Computed values

gaseous RhI(CO)2⁻, doublet, anion of: dicarbonyliodorhodium | ωB97X-D3(BJ) | Hirshfeld charge on Rh: 0.00 e | Hirshfeld charge on I: -0.52 e | Hirshfeld charge on each CO ligand: -0.25 e | spin population (Hirshfeld) of the rhodium atom: 0.63 | spin population (Hirshfeld) of the iodine atom: 0.09 | Hirshfeld spin population per carbonyl ligand: 0.15
gaseous RhCp(NMe3), name: (cyclopentadienyl)(trimethylamine)rhodium | ωB97X-D3(BJ) | Hirshfeld charge on Rh: 0.12 e | Hirshfeld partial charge on the cyclopentadienyl (Cp) ligand: -0.31 e | Hirshfeld charge on the trimethylamine ligand: 0.19 e | spin population (Hirshfeld) of the rhodium atom: 1.57 | Hirshfeld spin density on the cyclopentadienyl ligand: 0.34 | Hirshfeld spin population on the trimethylamine ligand: 0.09
gaseous RhH(PF3)2, name: hydridobis(trifluorophosphine)rhodium | ωB97X-D3(BJ) | Hirshfeld charge on Rh: 0.06 e | Hirshfeld charge on H: -0.04 e | Hirshfeld charge on each trifluorophosphine ligand: -0.01 e
gaseous Rh(PH3)⁺, triplet, cation of: (phosphine)rhodium | ωB97X-D3(BJ) | Hirshfeld charge on Rh: 0.61 e | Hirshfeld charge of the phosphine ligand: 0.39 e | spin population (Hirshfeld) of the rhodium atom: 1.92 | phosphine ligand Hirshfeld spin population: 0.08
gaseous RhCl(PF3), name: chloro(trifluorophosphine)rhodium | ωB97X-D3(BJ) (remark: a ground state's spin is unsure) | Hirshfeld charge on Rh: 0.35 e | Hirshfeld charge on Cl: -0.39 e | Hirshfeld charge on the PF3 ligand: 0.05 e | spin population (Hirshfeld) of the rhodium atom: 1.91 | spin population (Hirshfeld) of the chlorine atom: 0.05 | Hirshfeld spin population on the trifluorophosphine ligand: 0.04
gaseous RhMe, name: methylrhodium | ωB97X-D3(BJ) (remark: a ground state's spin is unsure) | Hirshfeld charge on Rh: 0.23 e | Hirshfeld charge on the CH₃ ligand: -0.23 e | spin population (Hirshfeld) of the rhodium atom: 1.93 | Hirshfeld spin population on CH₃: 0.07
gaseous Rh(OMe)2⁺, singlet, rearranged, cation of: dimethoxorhodium | ωB97X-D3(BJ) | Hirshfeld charge on Rh: 0.55 e
gaseous Rh(PF3)4⁺, singlet, cation of: tetrakis(trifluorophosphine)rhodium | ωB97X-D3(BJ) | Hirshfeld charge on Rh: 0.00 e | Hirshfeld charge on each trifluorophosphine ligand: 0.25 e
gaseous RhCp(SMe2)⁻, doublet, anion of: (cyclopentadienyl)(dimethyl sulfide)rhodium | ωB97X-D3(BJ) | Hirshfeld charge on Rh: -0.08 e | Hirshfeld partial charge on the cyclopentadienyl (Cp) ligand: -0.70 e | Hirshfeld charge on the dimethyl sulfide ligand: -0.22 e | spin population (Hirshfeld) of the rhodium atom: 0.80 | Hirshfeld spin density on the cyclopentadienyl ligand: 0.13 | Hirshfeld spin population on the dimethyl sulfide ligand: 0.08
gaseous RhF2Cl, name: chlorodifluororhodium | ωB97X-D3(BJ) | Hirshfeld charge on Rh: 0.65 e | net charge on each F atom from Hirshfeld population analysis: -0.25 e | Hirshfeld charge on Cl: -0.15 e | spin population (Hirshfeld) of the rhodium atom: 1.50 | Hirshfeld spin density on each fluorine atom: 0.20 | spin population (Hirshfeld) of the chlorine atom: 0.10
gaseous Rh(MeCp)(C2H4)2⁻, doublet, anion of: bis(ethylene)(methylcyclopentadienyl)rhodium | ωB97X-D3(BJ) (remark: the ion is at best metastable) | Hirshfeld charge on Rh: 0.32 e | methylcyclopentadienyl ligand charge (Hirshfeld): -0.58 e | Hirshfeld charge on each ethylene ligand: -0.36 e | spin population (Hirshfeld) of the rhodium atom: 0.66 | integrated Hirshfeld spin density on the methylcyclopentadienyl ligand: 0.19 | Hirshfeld spin population on each ethylene ligand: 0.07
gaseous Rh(C2H4)⁻, singlet, anion of: (ethylene)rhodium | ωB97X-D3(BJ) | Hirshfeld charge on Rh: -0.51 e | net charge on the bound ethylene molecule from Hirshfeld population analysis: -0.49 e
gaseous RhCp(CO)(CNMe)⁺, doublet, cation of: carbonyl(cyclopentadienyl)(methyl isocyanide)rhodium | ωB97X-D3(BJ) | Hirshfeld charge on Rh: 0.37 e | Hirshfeld partial charge on the cyclopentadienyl (Cp) ligand: 0.26 e | carbonyl ligand Hirshfeld charge q(CO): 0.09 e | Hirshfeld charge on the methyl isocyanide ligand: 0.28 e | spin population (Hirshfeld) of the rhodium atom: 0.60 | Hirshfeld spin density on the cyclopentadienyl ligand: 0.30
gaseous Rh(CO)4⁻, singlet, anion of: tetracarbonylrhodium | ωB97X-D3(BJ) | Hirshfeld charge on Rh: 0.04 e | Hirshfeld charge on each CO ligand: -0.26 e
gaseous RhF(CO)2, name: dicarbonylfluororhodium | ωB97X-D3(BJ) | Hirshfeld charge on Rh: 0.37 e | Hirshfeld charge on F: -0.37 e | least positive net Hirshfeld charge on one coordinated CO: -0.03 e | most positive Hirshfeld charge on a single CO ligand: 0.03 e
gaseous Rh(C5Me5)(cod), name: (1,5-cyclooctadiene)(pentamethylcyclopentadienyl)rhodium | ωB97X-D3(BJ) | Hirshfeld charge on Rh: 0.35 e | Hirshfeld charge on the pentamethylcyclopentadienyl ligand: -0.08 e | Hirshfeld charge on the 1,5-cyclooctadiene ligand: -0.27 e